compound	case	method	remark	shortest Ir–Ir bond [Å]	longest Ir–Ir bond [Å]	r(Ir_surf–Al_ads) [Å]
bare Ir(111)	surface Ir atom (bonded to 9 Ir, and to Al of the adsorbate; level with the adsorbate-free surface's top heavy atom) beside intact adsorbed AlEt3, coverage 0.98 per nm²	r2SCAN+rVV10	partly dissociated, with a bond stretched by over 18%	2.65	2.85	2.43